Relaxed structures from a DFT study of Hf on Si's site near the interface of monoclinic HfO2(001) on amorphous SiO2

They can include metastable forms and reference structures, such as a clean host or a free molecule. Learned potentials proposed many of the starting structures, and made any amorphous part.

A periodic cell (Hf101O356Si77, charge -2), relaxed in HSE06:
534
Lattice="11.5873 11.5557 0 -11.3424 11.5557 0 0 0 26.6217" pbc="T T T"
O 3.409 11.243 0.048
O -1.099 1.887 0.132
O -1.591 5.19 0.111
O 7.958 8.838 0.115
O -8.095 11.347 0.075
O -0.834 13.424 0.109
O 0.704 15.639 0.06
O 0.77 4.054 0.186
O -3.737 6.449 0.242
O 2.723 8.459 0.156
O -3.561 9.031 0.161
O 1.256 18.295 0.208
O 2.978 20.182 0.154
O 6.208 15.643 0.324
O -5.203 15.687 0.324
O 0.511 9.216 0.544
O 2.901 13.79 0.521
O -1.679 16.847 0.528
O 0.694 20.878 0.521
O -3.925 11.827 0.623
O -8.535 13.876 0.607
O 5.496 7.014 0.729
Hf -5.807 11.343 0.655
Hf 5.691 11.385 0.691
O 7.563 11.759 0.653
Hf 3.614 6.742 1.033
Hf -1.533 9.036 1.018
Hf -1.341 20.592 0.991
O -6.193 6.896 1.146
Hf 3.497 18.301 1.114
Hf 0.909 13.778 1.234
Hf -3.602 16.038 1.249
Hf 0.653 2.324 1.289
Hf -3.811 4.518 1.278
Hf -2.243 12.349 1.39
Hf 9.23 12.364 1.44
Hf -6.64 14.697 1.413
Hf 4.805 14.711 1.414
Hf 2.383 10.055 1.537
Hf -4.607 7.845 1.63
Hf -9.08 10.144 1.574
Hf 0.23 17.132 1.597
Hf 0.033 5.409 1.692
Hf 6.846 7.987 1.686
O 3.714 4.895 1.837
O -5.636 9.645 1.82
O 1.304 11.845 1.762
O -10.193 11.862 1.809
O -3.013 14.244 1.804
O 8.313 14.206 1.81
O 3.617 16.347 1.772
O -1.074 7.21 1.897
O 5.862 9.715 1.898
O -0.715 18.908 2.017
O -1.344 10.695 2.405
O 10.092 10.663 2.426
O -5.841 12.982 2.364
O 5.556 12.971 2.377
O -3.578 17.727 2.46
O -8.204 8.377 2.629
O 3.335 8.377 2.568
O 1.007 15.326 2.561
O 1.136 3.671 2.731
O -3.676 6.045 2.7
O 1.755 6.325 2.681
O -2.891 8.689 2.739
O 8.61 8.656 2.74
O -0.512 13.29 2.744
O -0.734 1.644 2.79
O 3.841 10.947 2.765
O -7.575 10.975 2.753
O -4.979 15.585 2.845
O 6.345 15.577 2.83
O 1.837 17.842 2.79
O -1.011 16.673 3.247
O 1.265 9.736 3.254
O -3.181 12.124 3.28
O 8.24 12.11 3.327
O -7.644 14.448 3.342
O 3.646 14.378 3.279
O 1.355 21.284 3.292
O 5.888 7.567 3.484
O -0.893 5.297 3.561
O -5.453 7.614 3.582
Hf 0.34 11.545 3.646
Hf 2.629 4.64 3.703
Hf -6.583 9.319 3.704
Hf 4.845 9.346 3.743
Hf -11.118 11.565 3.668
Hf -4.202 13.838 3.686
Hf 7.263 13.86 3.675
Hf 2.741 16.148 3.709
Hf -1.846 18.525 3.719
Hf -1.988 6.978 3.758
Hf -7.356 12.601 4.042
Hf 4.096 12.576 4.039
Hf -0.604 3.347 4.082
Hf 1.787 7.914 4.102
Hf -2.802 10.302 4.095
Hf 8.673 10.301 4.104
Hf 1.901 19.502 4.149
Hf -5.139 5.686 4.232
Hf -0.489 14.895 4.165
Hf -5.016 17.237 4.188
O -4.806 10.099 4.437
O 2.053 12.328 4.419
O -9.38 12.357 4.422
O -2.631 3.114 4.462
O 4.358 5.41 4.528
O -0.229 7.733 4.479
O 6.658 10.019 4.472
O -2.487 14.589 4.519
O 4.425 16.981 4.466
O -0.113 19.11 4.578
O 10.541 10.532 5.07
O -0.913 10.572 5.051
O -5.462 12.872 5.055
O 5.982 12.864 5.05
O 1.423 15.178 5.116
O -3.117 17.482 5.132
O 1.338 3.635 5.196
O -3.233 5.946 5.232
O -7.81 8.24 5.177
O 3.663 8.247 5.162
O -0.3 1.442 5.346
O -7.079 10.702 5.337
O 4.378 10.72 5.345
O -0.189 13.029 5.345
O 2.049 6.094 5.372
O -2.511 8.405 5.394
O -4.732 15.335 5.406
O 6.716 15.333 5.392
O 2.169 17.623 5.415
O -2.388 19.93 5.385
O 1.392 8.97 5.918
O -3.178 11.3 5.939
O 8.286 11.28 5.948
O 3.718 13.581 5.922
O 1.493 20.524 5.938
O -0.965 4.298 6.037
O -7.726 13.55 5.96
O -0.844 15.939 5.966
O -5.517 6.57 6.11
O 5.972 6.602 6.076
Hf 1.595 1.757 6.277
Hf -2.959 4.059 6.343
Hf -0.587 8.642 6.315
Hf -5.182 10.972 6.283
Hf 6.293 10.967 6.291
Hf 1.72 13.293 6.283
Hf -2.859 15.613 6.349
Hf -0.487 20.184 6.34
Hf 3.934 6.362 6.362
Hf 4.044 17.923 6.372
Hf -8.345 9.664 6.738
Hf 3.118 9.655 6.737
Hf -1.435 11.978 6.708
Hf 10.04 11.972 6.706
Hf -6.022 14.307 6.722
Hf 5.444 14.305 6.713
Hf 0.764 5.037 6.769
Hf -3.753 7.349 6.813
Hf 0.893 16.622 6.788
Hf -3.634 18.907 6.798
O -9.337 11.437 7.047
O 2.142 11.444 7.048
O 4.364 4.532 7.146
O -4.764 9.123 7.091
O 6.723 9.126 7.114
O -2.363 13.796 7.144
O 9.06 13.761 7.112
O 4.461 16.075 7.126
O -0.181 6.845 7.179
O -0.029 18.411 7.245
O -0.577 10.284 7.645
O -5.124 12.609 7.671
O 6.334 12.606 7.67
O 1.772 14.913 7.723
O -0.457 21.832 7.662
O 1.666 3.35 7.762
O -2.885 5.648 7.822
O -7.463 7.963 7.78
O 4.013 7.967 7.773
O -2.763 17.213 7.786
O -6.68 10.531 7.932
O 4.795 10.526 7.933
O 0.104 1.296 7.958
O 2.453 5.931 8.018
O -2.107 8.2 8.036
O 0.235 12.849 7.955
O -4.309 15.185 8.005
O 7.144 15.184 7.998
O 2.571 17.48 8.041
O -1.98 19.753 8.043
O 2.016 9.306 8.503
O -2.499 11.646 8.529
O 8.965 11.642 8.537
O 2.142 20.863 8.518
O -0.278 4.725 8.646
O -7.032 14.004 8.572
O 4.41 13.99 8.55
O -0.187 16.264 8.632
O -4.783 7.049 8.709
O 6.682 7.043 8.7
Hf -5.794 8.812 8.929
Hf 5.679 8.812 8.935
Hf -10.366 11.117 8.867
Hf 1.099 11.114 8.868
Hf -3.424 13.428 8.902
Hf 8.039 13.427 8.89
Hf 3.321 4.213 8.96
Hf -1.226 6.515 9.046
Hf 3.447 15.763 8.961
Hf -1.103 18.072 9.066
Hf -2.079 9.832 9.349
Hf -6.631 12.157 9.284
Hf 4.836 12.155 9.282
Hf 0.176 2.897 9.375
Hf -4.352 5.206 9.434
Hf 2.504 7.558 9.431
Hf 9.39 9.838 9.357
Hf 0.287 14.449 9.374
Hf -4.234 16.764 9.435
Hf 2.618 19.115 9.445
O 7.402 9.546 9.733
O -4.07 9.56 9.714
O -8.629 11.825 9.67
O 2.838 11.812 9.673
O 5.219 16.46 9.848
O -1.822 2.461 9.856
O 0.535 7.136 9.891
O -1.699 13.996 9.884
O -6.24 16.463 9.858
O 0.655 18.666 9.926
O -0.201 10.136 10.203
O -0.076 21.69 10.215
O 2.038 3.178 10.331
O -4.746 12.4 10.261
O 6.718 12.4 10.259
O 2.147 14.735 10.312
O -2.495 5.403 10.43
O -7.038 7.741 10.394
O 4.433 7.74 10.394
O -2.377 16.946 10.422
O -6.323 10.23 10.51
O 5.148 10.232 10.513
O 0.596 12.55 10.549
O -3.998 14.851 10.54
O 7.467 14.853 10.533
O 0.472 0.997 10.556
O 2.831 5.608 10.616
O 2.954 17.155 10.632
O -1.766 7.931 10.715
O -1.642 19.475 10.735
O 2.122 8.852 11.093
O -2.488 10.95 11.143
O 8.978 10.954 11.149
O -7.012 13.16 11.088
O 4.45 13.176 11.074
O 2.237 20.392 11.113
O -0.201 3.866 11.261
O -0.085 15.428 11.263
O -4.751 6.114 11.517
Hf -9.012 12.766 11.528
Hf 2.453 12.768 11.522
O -4.626 17.677 11.521
Hf -2.236 3.631 11.579
Hf 4.715 5.936 11.607
Hf -4.397 10.458 11.591
Hf 7.072 10.459 11.601
Hf -2.118 15.186 11.592
Hf 4.836 17.484 11.607
Hf 0.126 8.27 11.679
Hf 0.244 19.814 11.706
Hf -0.705 11.538 11.824
Hf 10.763 11.533 11.83
Hf -5.204 13.756 11.793
Hf 6.262 13.759 11.788
Hf -7.609 9.467 11.892
Hf 3.855 9.475 11.891
Hf 1.576 4.585 12.012
Hf 1.682 16.147 12.025
Hf -3.043 7.024 12.345
O -3.941 8.749 12.35
O 7.536 8.757 12.372
O -8.443 11.138 12.353
O 3.032 11.149 12.359
Hf -2.925 18.581 12.364
O -6.329 15.409 12.479
O 5.138 15.413 12.48
O 1.467 6.891 12.55
O 1.586 18.43 12.571
O -0.432 9.847 12.708
O -0.318 21.397 12.721
O -1.704 13.202 12.808
O 9.762 13.205 12.802
O 2.55 2.887 12.865
O -4.137 12.225 12.884
O 7.329 12.233 12.884
O 2.669 14.448 12.851
O -7.455 7.713 12.998
O 4.005 7.729 13.003
O 7.742 14.633 13.041
O -2.099 4.938 13.088
O -0.973 7.075 13.134
O -6.002 10.506 13.081
O 5.467 10.512 13.087
O -3.726 14.625 13.051
O -1.978 16.487 13.107
O 3.293 5.404 13.245
O -10.658 12.202 13.167
O 0.814 12.214 13.153
O -0.86 18.626 13.177
O 3.417 16.946 13.258
Si -7.331 14.665 13.54
Si 4.128 14.67 13.535
O 0.498 4.789 13.634
Si 2.716 6.892 13.568
O -6.56 13.157 13.622
O 4.903 13.161 13.608
Si -3.094 13.257 13.648
Si 8.373 13.268 13.643
Si 2.846 18.435 13.576
O 0.61 16.34 13.66
Si -0.852 5.596 13.895
Si -0.742 17.142 13.939
Si -6.309 11.601 14.23
Si 5.157 11.612 14.23
O -3.39 6.924 14.336
O 1.605 9.818 14.264
O -3.311 18.459 14.341
O 1.729 21.361 14.265
Si -10.649 11.256 14.464
Si 0.823 11.274 14.455
O -7.399 15.128 15.042
O 4.044 15.1 15.045
O 2.295 7.395 15.053
O -7.539 11.032 15.067
O -0.68 11.013 15.059
O 3.93 11.045 15.074
O 10.785 10.984 15.082
O 2.441 18.943 15.06
O -3.15 13.228 15.273
O 8.316 13.248 15.269
O -5.211 11.791 15.389
O 6.253 11.816 15.39
O -1.007 5.433 15.496
Si 1.611 8.788 15.524
O -2.502 9.093 15.545
O -0.904 16.97 15.547
Si 1.743 20.33 15.525
O 8.972 9.047 15.555
Si -3.246 7.648 15.745
O -9.834 11.937 15.714
O 1.633 11.948 15.711
Si -3.167 19.185 15.747
O 0.065 8.637 15.945
O 0.199 20.158 15.936
Si -1.116 9.759 15.996
Si -0.987 21.273 16.006
Si -4.456 12.925 16.235
Si 7.011 12.949 16.234
Si -8.568 11.099 16.289
Si 2.896 11.109 16.292
O -4.703 7.862 16.392
O 6.721 7.899 16.377
O -5.346 14.276 16.457
O 6.118 14.3 16.458
Si -6.731 15.133 16.494
Si 4.722 15.141 16.492
O -9.016 9.576 16.675
O 2.452 9.582 16.671
O 4.874 16.712 16.82
O 4.79 5.138 16.85
Si -1.2 5.853 17.029
O -2.454 6.863 16.956
O -2.439 18.358 16.966
Si -1.157 17.391 17.082
O 10.23 10.237 17.513
O -1.246 10.301 17.496
O -7.842 14.493 17.464
O 3.627 14.505 17.482
O 0.125 6.593 17.595
O -6.932 7.722 17.582
O -7.928 11.847 17.555
O 3.524 11.858 17.565
O 4.558 7.706 17.664
O -4.134 12.305 17.692
O 7.339 12.329 17.69
O 0.112 18.204 17.665
Si -5.413 8.294 17.756
Si 6.064 8.323 17.771
O -5.162 9.875 17.902
O 6.294 9.909 17.884
Si 4.21 17.744 17.884
Si 4.187 6.151 17.965
O 2.616 17.621 17.967
O -1.408 4.611 18.089
O 2.603 5.992 18.124
O -1.349 16.185 18.192
Si -8.275 13.222 18.34
Si 3.187 13.234 18.353
O 1.494 1.672 18.663
Si -4.438 11.066 18.72
Si 7.033 11.085 18.711
O 1.613 13.249 18.676
Si 1.184 6.357 18.781
Si 1.254 17.944 18.763
O -4.884 7.618 19.142
Si 10.062 10.541 19.072
Si -1.408 10.564 19.063
O 6.663 7.69 19.152
O 4.936 5.709 19.323
O 4.835 17.304 19.302
O -3.001 10.668 19.373
O 8.465 10.671 19.363
O -0.606 11.908 19.433
O 10.866 11.89 19.415
Si -0.767 4.323 19.574
O 0.628 5.139 19.685
O 1.324 7.679 19.678
O -7.375 13.285 19.657
O 4.092 13.29 19.671
Si -0.645 15.905 19.659
O 0.768 16.701 19.675
O 1.45 19.243 19.683
Si 0.383 1.431 19.817
Si 0.501 13.004 19.829
O -0.458 2.793 19.931
O -0.714 9.365 19.904
O -5.505 11.409 19.88
O 5.967 11.418 19.873
O -0.596 20.917 19.948
Si -5.452 6.377 20.009
O -0.335 14.363 19.972
O -4.292 5.258 20.094
Si 6.152 6.46 20.067
O -3.958 17.018 20.306
O 1.82 10.109 20.45
Si 0.722 8.908 20.506
O -9.643 10.11 20.465
Si 0.85 20.462 20.533
O -1.78 4.819 20.724
Si -6.528 12.37 20.672
Si 4.942 12.364 20.675
O -1.56 16.387 20.903
O -10.164 12.544 21.174
O 1.308 12.546 21.176
Si -3.253 5.003 21.308
O -5.972 6.797 21.487
O 5.544 6.886 21.512
O 3.804 11.549 21.528
O -7.664 11.565 21.536
O -5.541 13.344 21.476
O 5.932 13.313 21.505
Si -3.018 16.574 21.545
Si -9.264 11.237 21.585
Si 2.203 11.234 21.568
O -6.151 15.827 22.004
O 0.522 8.504 22.063
O 7.828 15.211 22.101
O 5.3 15.767 22.075
O 0.673 20.047 22.087
O -3.266 6.377 22.192
O -3.634 15.181 22.156
Si -5.147 14.608 22.382
Si 6.35 14.578 22.395
Si 5.084 5.779 22.606
Si 5.254 17.285 22.652
O -2.996 17.765 22.663
O -9.731 10.618 23.022
O 1.727 10.622 23.007
O 3.635 6.039 23.186
O 3.813 17.51 23.275
Si 0.73 9.377 23.411
Si 0.88 20.914 23.44
Si -3.816 6.663 23.701
O -5.2 5.839 23.807
O -0.695 9.887 23.933
O -5.359 14.038 23.884
O 6.192 14.006 23.91
O -5.255 17.389 23.865
Si -3.874 18.178 23.983
O -0.545 21.414 23.974
O 1.646 4.919 24.156
O 7.186 8.182 24.245
O -4.141 8.139 24.281
O -1.226 12.312 24.341
O 10.262 12.301 24.355
O -0.034 14.557 24.417
O 1.893 16.274 24.365
O -0.528 3.173 24.499
Si 3.167 5.237 24.534
O 8.305 10.439 24.516
O -3.187 10.478 24.484
O -2.608 5.973 24.551
O 1.299 8.45 24.593
O -7.903 13.024 24.625
O 3.647 12.98 24.588
O 1.475 19.988 24.619
Si 3.399 16.756 24.656
Si -1.663 10.818 24.816
Si 9.83 10.816 24.831
O -7.276 15.471 24.824
O -0.577 17.061 24.772
Si -6.611 14.005 24.899
Si 4.937 13.963 24.916
O 4.299 15.433 24.939
Si 0.521 15.93 25.076
Si -0.475 1.772 25.24
Hf 0.067 4.89 25.246
Si -0.234 13.194 25.214
Si 7.307 9.424 25.303
Si -4.158 9.451 25.291
O -3.136 17.575 25.288
O -5.542 10.187 25.634
O 1.052 1.272 25.712
O 5.952 10.171 25.712
O 1.246 12.603 25.66
O 3.325 6.116 25.838
Si -1.609 17.771 25.787
O 3.59 17.732 25.857
O -1.506 7.842 25.954
Si 2.88 12.603 25.973
Si -8.657 12.727 26.043
O -1.184 19.283 26.014
Si -2.341 6.496 26.076
Si 1.237 8.119 26.177
Si 1.493 19.785 26.218
O -6.159 13.386 26.347
O -1.485 10.808 26.428
O 9.976 10.779 26.445
O 5.317 13.328 26.373
O 0.772 6.597 26.472
